DFT results

Formula; Symmetry; Functional; Remark; Net magnetic moment [μB per atom]
RbLiSe; P4/nmm, No. 129; r2SCAN+rVV10; -; 0.0
C6Te2F12; P21/c, No. 14; r²SCAN; -; 0.0
CeSiO; R-3m, No. 166; r²SCAN; the magnetic order is undecided; 0.0
In3SnO6; R-3, No. 148; r²SCAN; -; 0.0
AgAlP2S6; Fdd2, No. 43; r2SCAN+rVV10; -; 0.0
YOsB4; Pbam, No. 55; r2SCAN+rVV10; -; 0.0
Co7GeB16O32; C2, No. 5; r2SCAN+U; -; 0.1
Th5GeSb4; I4/m, No. 87; r2SCAN+rVV10; -; 0.0
Ta3O8; Pmc21; HSE06; the magnetic order is undecided; 0.0
Sr2CuO3; Immm, No. 71; r2SCAN+U+rVV10; -; 0.0
dolomite CaMg(CO3)2; R-3, No. 148; r2SCAN+rVV10; -; 0.0
beta-HfMo2O8; -; r²SCAN; -; 0.0
chalcopyrite CdSiP2; -; r2SCAN+rVV10; -; 0.0
Th(HF)(HNO3)15(XeF2)14(NO3)XeF3; Cm, No. 8; r2SCAN+D4; -; 0.0
Ag2TeS3; Cc, No. 9; r2SCAN+rVV10; -; 0.0
VCr2C; Cmcm; r²SCAN; -; 0.0
Nd5Ir2O12; C2/m, No. 12; r²SCAN; 4f moments left out; 0.0
Ti7Sn4; R-3m, No. 166; r2SCAN+rVV10; -; 0.0
Y16BiMo15O48; P-1, No. 2; r2SCAN+U; -; 0.0
Zr2PI2; P-3m1, No. 164; r2SCAN+D4; -; 0.0
Rb2Ca(SeO3)2; R-3m, No. 166; HSE06; -; 0.0
CdZnTe2; P-4m2, No. 115; r²SCAN; -; 0.0
Fe4Ni15As; C2/m; r²SCAN; -; 1.1
La3GaSe2; Fddd, No. 70; r2SCAN+rVV10; -; 0.0